We ran r²SCAN+rVV10 on a polar o-phase (Pca21) ZrO$_{2}$ (111) film with 8 layers of metal ions and vacuum on both sides (P along [001], double-sided H$_{2}$O adsorption (4 per face) with 1 H⁺ removed at P+ and re-adsorbed at P−, all per 46 Å² cell) (remark: not checked against measurements) and found that its mean cation Bader charge in cation layer 1 (counted from the polarization's positive face) is 2.68 e, its mean cation Bader charge in cation layer 2 (counted from the polarization's positive face) is 2.68 e, its mean cation Bader charge in cation layer 3 (counted from the polarization's positive face) is 2.68 e, its mean cation Bader charge in cation layer 4 (counted from the polarization's positive face) is 2.68 e, its mean cation Bader charge in cation layer 5 (counted from the polarization's positive face) is 2.68 e and its mean cation Bader charge in cation layer 6 (counted from the polarization's positive face) is 2.68 e.
When a t-HfO$_{2}$ (100) slab in vacuum (P42/nmc, 8 cation layers) (indexed in a 3.6 × 3.6 × 5.2 Å basis, double-sided H$_{2}$O adsorption, 4 per side per 37 Å² cell) is calculated with r²SCAN+rVV10 (remark: not checked against measurements; it may have no barrier to the lower form; some molecules are loosely bound and turn easily; sensitive to the arrangement of H; only metastable), the mean cation Bader charge in cation layer 1 (counted from the face with the higher vacuum level) is 2.68 e, the mean cation Bader charge in cation layer 2 (counted from the face with the higher vacuum level) is 2.68 e, the mean cation Bader charge in cation layer 3 (counted from the face with the higher vacuum level) is 2.68 e, the mean cation Bader charge in cation layer 4 (counted from the face with the higher vacuum level) is 2.67 e, the mean cation Bader charge in cation layer 5 (counted from the face with the higher vacuum level) is 2.68 e and the mean cation Bader charge in cation layer 6 (counted from the face with the higher vacuum level) is 2.67 e.
We ran r²SCAN+rVV10 on a polar o-phase (Pca21) Hf$_{0.5}$Zr$_{0.5}$O$_{2}$ (001) film with 6 layers of metal ions and vacuum on both sides (polar axis c, Hf and Zr in alternate planes, in-plane lattice relaxed, with areas as cut, with 1 × (OH⁻ added on the positive face and H⁺ added on the negative face) per 26 Å² cell) (remark: not checked against measurements) and found that its mean cation Bader charge in cation layer 1 (counted from the polarization's positive face) is 2.63 e, its mean cation Bader charge in cation layer 2 (counted from the polarization's positive face) is 2.67 e, its mean cation Bader charge in cation layer 3 (counted from the polarization's positive face) is 2.67 e, its mean cation Bader charge in cation layer 4 (counted from the polarization's positive face) is 2.67 e, its mean cation Bader charge in cation layer 5 (counted from the polarization's positive face) is 2.67 e and its mean cation Bader charge in cation layer 6 (counted from the polarization's positive face) is 2.62 e.
We ran r²SCAN+rVV10 on a free-standing (0001) film of 6 cation layers cut from wurtzite (P63mc) AlN (2×2 cell, with 4 × (NH2⁻ added on the positive face and H⁺ added on the negative face) per 33 Å² cell) (remark: not checked against measurements) and found that its mean cation Bader charge in cation layer 1 (counted from the polarization's positive face) is 2.42 e, its mean cation Bader charge in cation layer 2 (counted from the polarization's positive face) is 2.41 e, its mean cation Bader charge in cation layer 3 (counted from the polarization's positive face) is 2.41 e, its mean cation Bader charge in cation layer 4 (counted from the polarization's positive face) is 2.41 e, its mean cation Bader charge in cation layer 5 (counted from the polarization's positive face) is 2.41 e and its mean cation Bader charge in cation layer 6 (counted from the polarization's positive face) is 2.41 e.
We ran r²SCAN+rVV10 on an unsupported (101) thin film of I41/amd anatase TiO$_{2}$ with a thickness of 4 metal-atom layers (4 adsorbed HF per face in a 2×1 cell (39 Å²)) (remark: not checked against measurements; some molecules are loosely bound and turn easily; sensitive to the arrangement of H) and found that its mean cation Bader charge in cation layer 1 (counted from the face with the higher vacuum level) is 2.39 e, its mean cation Bader charge in cation layer 2 (counted from the face with the higher vacuum level) is 2.36 e, its mean cation Bader charge in cation layer 3 (counted from the face with the higher vacuum level) is 2.36 e and its mean cation Bader charge in cation layer 4 (counted from the face with the higher vacuum level) is 2.37 e.
We ran r²SCAN+rVV10 on a (100) slab in vacuum with 8 cation layers cleaved from bulk rock-salt MgO (space group Fm-3m) (2 adsorbed HCl per face in a 2×2 cell (35 Å²)) (remark: not checked against measurements; sensitive to the arrangement of H) and found that its mean cation Bader charge in cation layer 1 (counted from the face with the higher vacuum level) is 1.68 e, its mean cation Bader charge in cation layer 2 (counted from the face with the higher vacuum level) is 1.67 e, its mean cation Bader charge in cation layer 3 (counted from the face with the higher vacuum level) is 1.67 e, its mean cation Bader charge in cation layer 4 (counted from the face with the higher vacuum level) is 1.67 e, its mean cation Bader charge in cation layer 5 (counted from the face with the higher vacuum level) is 1.67 e and its mean cation Bader charge in cation layer 6 (counted from the face with the higher vacuum level) is 1.67 e.
When a free-standing (0001) film of 6 cation layers cut from α (corundum, R-3c) Ga2O3 (indexed on a 5.0 × 5.0 × 13.4 Å cell, with 1 HF taken up on each face per 22 Å² cell) is calculated with r²SCAN+rVV10 (remark: not checked against measurements), the mean cation Bader charge in cation layer 1 (counted from the surface, mean of both faces) is 1.97 e, the mean cation Bader charge in cation layer 2 (counted from the surface, mean of both faces) is 1.98 e and the mean cation Bader charge in cation layer 3 (counted from the surface, mean of both faces) is 1.97 e.
We ran r²SCAN+rVV10 on a free-standing (110) film of 10 cation layers cut from zinc blende (F-43m) ZnO (indexed with a = 4.5 Å, b = 4.5 Å, c = 4.5 Å, no adsorbates) (remark: not checked against measurements) and found that its mean cation Bader charge in cation layer 1 (counted from the surface, mean of both faces) is 1.22 e, its mean cation Bader charge in cation layer 2 (counted from the surface, mean of both faces) is 1.25 e, its mean cation Bader charge in cation layer 3 (counted from the surface, mean of both faces) is 1.25 e, its mean cation Bader charge in cation layer 4 (counted from the surface, mean of both faces) is 1.26 e and its mean cation Bader charge in cation layer 5 (counted from the surface, mean of both faces) is 1.26 e.
We ran r²SCAN+rVV10 on a freestanding Al$_{2}$O$_{3}$ thin film with (100) surfaces and 6 cation layers derived from the bulk θ structure (C2/m) (indexed using lattice parameters 11.8, 2.9 and 5.6 Å, 2×1 simulation cell, 2 H$_{2}$O per 33 Å² added to each of the two surfaces) (remark: not checked against measurements) and found that its mean cation Bader charge in cation layer 1 (counted from the surface, mean of both faces) is 2.50 e, its mean cation Bader charge in cation layer 2 (counted from the surface, mean of both faces) is 2.50 e and its mean cation Bader charge in cation layer 3 (counted from the surface, mean of both faces) is 2.51 e.
When a (0001)-cut slab of B4 (wurtzite, P63mc) GaN with 6 cationic layers and vacuum on both sides (2×2 supercell, 3 OH⁻ adsorbed on the positive surface and as many H⁺ on the negative surface per 35 Å² cell) is calculated with r²SCAN+rVV10 (remark: not checked against measurements), the mean cation Bader charge in cation layer 1 (counted from the polarization's positive face) is 1.69 e, the mean cation Bader charge in cation layer 2 (counted from the polarization's positive face) is 1.62 e, the mean cation Bader charge in cation layer 3 (counted from the polarization's positive face) is 1.62 e, the mean cation Bader charge in cation layer 4 (counted from the polarization's positive face) is 1.62 e, the mean cation Bader charge in cation layer 5 (counted from the polarization's positive face) is 1.62 e and the mean cation Bader charge in cation layer 6 (counted from the polarization's positive face) is 1.63 e.